First-principles data

3C-SiC (space group F-43m), Nb on C's site, charge +1, Nb relaxed off the site, no free-carrier scattering, 1e20 defects/cm³; HSE06 (partly with r²SCAN force constants) + T-matrix and Boltzmann transport (remark: the same calculation in r2SCAN missed its lab check on dopants that give free carriers; from a small supercell, whose images affect the defect strongly); mean rate of pure mass-difference scattering of phonons by defects at 2 THz: 0.66 ns⁻¹; mean rate of pure mass-difference scattering of phonons by defects at 3 THz: 4.8 ns⁻¹; mean rate of pure mass-difference scattering of phonons by defects at 4 THz: 28 ns⁻¹; mean rate of pure mass-difference scattering of phonons by defects at 6 THz: 340 ns⁻¹; mean rate of pure mass-difference scattering of phonons by defects at 8 THz: 98 ns⁻¹; mean rate of pure mass-difference scattering of phonons by defects at 12 THz: 66 ns⁻¹